DFT results

Compound & Symmetry & Theory & Remark & Result \\
\hline
AlRhLa$_{2}$ & Amm2, #38 & r2SCAN & - & optical dielectric constant (real part, 633 nm) -9.2; imaginary part of the dielectric function at 633 nm 22 \\
C$_{12}$H$_{12}$CdCl$_{2}$N$_{2}$ & C2/c, #15 & r2SCAN+rVV10 & - & average QTAIM charge of N -1.33 e; average QTAIM charge of H 0.06 e; average QTAIM charge of Cd 1.23 e; average QTAIM charge of C 0.17 e; average QTAIM charge of Cl -0.69 e \\
RuRbFr$_{2}$F$_{6}$ & Fm-3m, #225 & r2SCAN shifted to the HSE06 gap & - & zero-frequency electronic refractive index 1.58; optical permittivity ε$_{opt}$ 2.49; index of refraction n for 589 nm light 1.59; direct absorption onset at α = 1 μm⁻¹ 7.11 eV; calculated blueshift of the absorption onset from the bandgap 4.45 eV; direct absorption onset at α = 10 μm⁻¹ 7.37 eV \\
ScCuSrTe$_{2}$S & Cmcm, #63 & r2SCAN & - & electron occupation of the 5p subshell per tellurium atom 4.9; Te 5p-band center vs. VBM (occupied states) -2.65 eV; electron occupation of the 3p subshell per sulfur atom 5.1; S 3p-band center vs. VBM (occupied states) -3.87 eV \\
SiC6N4H8F6 & Cmmm & r2SCAN+rVV10 shifted to the HSE06 gap & - & zero-frequency electronic refractive index 1.63; optical permittivity ε$_{opt}$ 2.66; index of refraction n for 589 nm light 1.66; static electronic birefringence 0.319; Δn at 589 nm 0.350; ν$_{d}$ 33 \\
BeMoWB & Amm2, #38 & r2SCAN & - & average volume of tungsten atoms by Bader partitioning 14.8 Å^3; average volume of molybdenum atoms by Bader partitioning 14.9 Å^3; average volume of beryllium atoms by Bader partitioning 2.4 Å^3; average volume of boron atoms by Bader partitioning 11.1 Å^3 \\
Pt$_{2}$NiY$_{3}$ & P2$_{1}$/m, #11 & r2SCAN & metallic, and in good metals electrons carry most of the heat & Pugh ratio (K/G) 3.36; speed of longitudinal sound waves 3.87 km/s; shear wave velocity 1.79 km/s; average elastic wave velocity v$_{m}$ 2.01 km/s; Debye temperature (Θ$_{D}$) 216 K; κ$_{min}$ 0.54 W/(m K) \\
Sn$_{3}$CuRu$_{2}$Mg$_{3}$ & P-62m, #189 & r2SCAN & - & ρλ along the worst axis 21.0 ×10⁻¹⁶ Ω m² \\
C$_{4}$H$_{4}$Ag$_{2}$O$_{4}$S & P2$_{1}$/c, #14 & r2SCAN+rVV10 & - & average QTAIM charge of Ag 0.62 e; average QTAIM charge of H 0.11 e; average QTAIM charge of C 0.80 e; average QTAIM charge of O -1.24 e; average QTAIM charge of S 0.07 e \\
Ca2AuP & Fm-3m & r2SCAN & - & G 33.5 GPa; Young's modulus 84.5 GPa; Poisson coefficient 0.26; mass density 5.66 g cm⁻³; hydrostatic bulk modulus 59.1 GPa; elastic anisotropy (universal index) 1.1 \\
Sn$_{4}$Au$_{4}$Ca$_{3}$ & Immm, #71 & r2SCAN & - & density of states at the Fermi level with spin-orbit coupling 0.36 per eV per atom \\
CaPtB$_{2}$O$_{6}$ & R-3, #148 & r2SCAN & - & G 60.1 GPa; Young's modulus 158 GPa; Poisson coefficient 0.31; mass density 5.51 g cm⁻³; hydrostatic bulk modulus 131 GPa; elastic anisotropy (universal index) 1.5 \\